- NH4BF4 (space group F-43m), element: B, hole: half: r2SCAN, with half a hole first inflection of the B K edge with half a hole 200.10 eV, first peak of the B K edge with half a hole 202.90 eV, cross-section at the first peak of the B K edge with half a hole 13.312 Mb, tallest peak of the B K edge with half a hole 202.90 eV